When VMo₃Se₅Te₃ (space group P3m1) is calculated with r2SCAN+rVV10, the net magnetic moment is 0.11 μB per atom. We ran r2SCAN on B₂Sb₃N₄P (space group I4̄m2) and found that its density is 5.729 g/cm³, its mean distance to the nearest neighbour is 1.932 Å, its lattice constant a is 3.080 Å, its lattice constant c is 28.96 Å and its mean distance from the Sb site to its 4 nearest neighbours is 2.358 Å. When Mn₂FeSi (space group I4/mmm) is calculated with PBEsol (remark: doubtful), the shear modulus (Hill average) is 127.4 GPa, the Young's modulus (Hill average) is 323.4 GPa, the elastic constant C11 is 421.5 GPa, the elastic constant C12 is 108.3 GPa, the elastic constant C13 is 174.4 GPa and the elastic constant C33 is 343.2 GPa. We ran N12 on Nb₂Ge₃ (space group C2/m) (remark: doubtful: it includes the strain energy of another functional's geometry) and found that its formation energy is -0.44 eV per atom. We ran MS-B86bl on Hf₂TiSiO₈ (space group P2/m) (P = 6 GPa) and found that its hole mass (harmonic mean over directions) is 1.861 m_e. We ran SevenNet-l3i5+D3(BJ) (machine-learned potential) on CaCdAs (space group C2/m) and found that its bulk modulus is 48 GPa. We ran vdW-DF-cx on FeZnPb₂O₆ (space group R3) (-1.5% [0001] uniaxial strain) and found that its density of states within about 0.2 eV of the Fermi level is 0.275 states/eV per atom, its spin polarisation near the Fermi level is -25.45 % and its largest spin moment on one atom is 3.669 μB. When Ba₄N₂BrI (space group R3̄m) is calculated with r2SCAN, the hole mass (harmonic mean over directions) is 1.608 m_e.